a Si dangling bond (backed by two O and one Si) near the interface of SiO2 on Si(110), 1.4 Å into the amorphous SiO2 from interface 1, total charge 0, reaction: Si-H → H in one of that atom's back bonds | r2SCAN + harmonic transition-state theory (remark: one path at one site in one model; the bonds that change differ from those named; a lower spin state wasn't relaxed; only H's modes are counted; no tunnelling; the same calculation in HSE06 missed its lab check) | forward H/D kinetic isotope effect at 125 °C 1.8 | forward H/D kinetic isotope effect at 400 °C 1.5 | kinetic isotope effect on the reverse rate constant, kH/kD, at 125 °C 1.5 | kinetic isotope effect on the reverse rate constant, kH/kD, at 400 °C 1.4